{"formula": "PbZrO3/Ba0.5Sr0.5Zr0.25Sn0.75O3 heterostructure, coherently strained to (001)-oriented Ba0.5Sr0.5Zr0.25Sn0.75O3", "xc": "a dielectric-dependent hybrid + SOC", "remark": "this method failed a lab check: barrier for electrons", "conduction band offset of Ba0.5Sr0.5Zr0.25Sn0.75O3 with respect to PbZrO3 [eV]": 0.099}
{"formula": "BaTi0.5Ge0.5O3/La0.5Bi0.5Al0.5In0.5O3 heterostructure, coherently strained to (001)-oriented LSAT", "xc": "a dielectric-dependent hybrid + SOC", "remark": "this method failed a lab check: barrier for electrons", "conduction band offset of La0.5Bi0.5Al0.5In0.5O3 with respect to BaTi0.5Ge0.5O3 [eV]": 0.292}
{"formula": "KNbO3/K0.5Na0.5NbO3 on KNbO3(001)", "xc": "a dielectric-dependent hybrid + SOC", "remark": "this method failed a lab check: barrier for electrons", "conduction band offset of K0.5Na0.5NbO3 with respect to KNbO3 [eV]": 0.095}
{"formula": "Ge/Cd0.375Mg0.625S0.875Se0.125 on Ge(110)", "xc": "HSE06 + SOC", "remark": "this method failed a lab check: barrier for electrons", "conduction band offset of Cd0.375Mg0.625S0.875Se0.125 with respect to Ge [eV]": 0.065}